We ran r2SCAN on r2SCAN+rVV10 geometries on an antipolar o-Hf0.5Zr0.5O2 (100) film (Pbca, freestanding, 7 cation layers thick) (hkl relative to a 10.0 Å × 5.2 Å × 5.1 Å cell, alternating Hf and Zr cation planes, unpassivated) (remark: not checked against measurements) and found that its magnitude of the vacuum potential step across the slab is 0.17 eV.